- tetragonal AlFe2Mn (I4/mmm, No. 139), W substitutional on Mn, 1/8 substitution: DFT (PBEsol) substitution energy -0.3 eV
- rhombohedral Co2Ni2Ru (R-3m, No. 166), Mn substitutional on Ni, 12.5% Mn doping: AM05 density of states within about 0.4 eV of the Fermi level 1.346 states/eV per atom, spin polarisation near the Fermi level -28.88 %, net spin moment of the cell 18.66 μB, largest spin moment on one atom 2.667 μB